Si₂H₆ on bare NiSi(010), Miller indices referred to the Pnma cell with b as the short axis, coverage 0.89 per nm², reacted: split into Si2H4 (on Ni) and 2 × H (on Si), 2 Si-H bonds opened by r2SCAN+rVV10 (remark: not checked against measurements; the thin slab distorts; the surface is metastable, as it has a lower form; other products may be lower) → adsorption energy with surface reaction, referenced to the gas-phase molecule (exothermic negative) -2.77 eV
AlEt3 adsorbed on bare Cu2O(111), coverage 0.81 per nm², reacted: split into AlC4H10 (on Cu and O) and C2H5O (with O from the surface, unbound), 1 Al-C bond opened by r2SCAN+rVV10 (remark: not checked against measurements; counts from the monomer, though the vapour can be largely dimers; the surface is metastable, as it has a lower form; other products may be lower) → adsorption energy with surface reaction, referenced to the gas-phase molecule (exothermic negative) -4.44 eV
GeH4 adsorbed on bare Pt(111), coverage 0.94 per nm², reacted: split into GeH (on Pt) and 3 × H (on Pt), 3 Ge-H bonds opened by vdW-DF2 (remark: the same calculation in r2SCAN+rVV10 missed its lab check) → adsorption energy with surface reaction, referenced to the gas-phase molecule (exothermic negative) -2.03 eV
acetic acid adsorbed on bare hexagonal La2O3(0001), coverage 0.83 per nm², reacted: split into C2H3O2 (on La) and H (on O), 1 O-H bond opened by rev-vdW-DF2//r2SCAN+rVV10 (remark: other products may be lower) → adsorption energy with surface reaction, referenced to the gas-phase molecule (exothermic negative) -1.63 eV
HBr on aminated m-HfO₂(001) (3.8 bridging NH₂ and 3.8 bridging OH per nm²), coverage 0.95 per nm², reacted: split into Br (on Hf) and H (on O), 1 Br-H bond opened by HSE06-D3//r2SCAN+rVV10 (remark: not checked against measurements; the surface is metastable, as it has a lower form; other products may be lower) → adsorption energy with surface reaction, referenced to the gas-phase molecule (exothermic negative) -1.65 eV
Co(CO)₃(NO) adsorbed on H-terminated Si(100)-(2×1) with one H per dimer atom, coverage 0.85 per nm², reacted: 1 of its O on 1 Si, its N on 1 Si, inserted into a surface bond, and in the surface 1 Si-Si bond opened by ωB97M-V//r2SCAN+rVV10 (remark: not checked against measurements; other products may be lower) → adsorption energy with surface reaction, referenced to the gas-phase molecule (exothermic negative) -1.32 eV
SF₄ adsorbed on hydroxylated m-ZrO₂(1̄11), 4.5 bridging OH nm⁻², coverage 0.75 per nm², reacted: split into SF3 (on O and Zr) and F (on Zr), 1 S-F bond opened by HSE06-D3//r2SCAN+rVV10 (remark: not checked against measurements; other products may be lower) → adsorption energy with surface reaction, referenced to the gas-phase molecule (exothermic negative) -1.41 eV
BCl₃ adsorbate on non-crystalline SiO₂ with an areal density of 4.1 Si-CH₃ groups per nm², coverage 0.69 per nm², reacted: split into BCH3Cl2 (with CH3 from the surface, unbound) and Cl (on Si), 1 B-Cl bond opened by HSE06-D3//r2SCAN+rVV10 (remark: not checked against measurements; one small patch, and a learned potential made the glass; other products may be lower) → adsorption energy with surface reaction, referenced to the gas-phase molecule (exothermic negative) -0.80 eV
SiH(NMe2)3 adsorbed on bare amorphous InGaZnO4, coverage 0.86 per nm², reacted: split into SiC6H18N3 (on O and Zn) and H (on Ga), 1 Si-H bond opened by HSE06-D3//r2SCAN+rVV10 (remark: not checked against measurements; one small patch, and a learned potential made the glass; other products may be lower) → adsorption energy with surface reaction, referenced to the gas-phase molecule (exothermic negative) -3.14 eV
SiH₂ on clean α-Al₂O₃(0001), coverage 0.73 per nm², reacted: split into Si (on O) and 2 × H (on Al), 2 Si-H bonds opened by RPBE-D3//r2SCAN+rVV10 (remark: not checked against measurements; other products may be lower) → adsorption energy with surface reaction, referenced to the gas-phase molecule (exothermic negative) -3.28 eV
HCl on the bare (101̄0) surface of wurtzite ZnO, coverage 0.75 per nm², reacted: split into Cl (on Zn) and H (on O), 1 Cl-H bond opened by ωB97M-V//r2SCAN+rVV10 (remark: not checked against measurements) → adsorption energy with surface reaction, referenced to the gas-phase molecule (exothermic negative) -2.27 eV
PCl₃/NiAl(110) adsorption system with a bare substrate, coverage 1.08 per nm², reacted: split into P (on Al and Ni) and 3 × Cl (on Al and Ni), 3 P-Cl bonds opened by vdW-DF2 (remark: the same calculation in r2SCAN+rVV10 missed its lab check; other products may be lower) → adsorption energy with surface reaction, referenced to the gas-phase molecule (exothermic negative) -3.02 eV